First-principles data

* amorphous SiO2, one Ar atom, at one cell's bottleneck, in a ring of 9 Si and 9 O atoms, centred 2.18 Å from the nearest atom of the undisturbed glass, closest contact Ar to O 2.61 Å: r²SCAN+rVV10 (remark: a learned potential made the glass) hop distance over the barrier 6.1 Å, maximum net displacement of a glass atom in the jump over the barrier 0.4 Å, ΔE‡ for that one hop from the shallower to the deeper site (coarser settings) 1.16 eV, single-jump Ea from the more stable side (coarser settings) 1.46 eV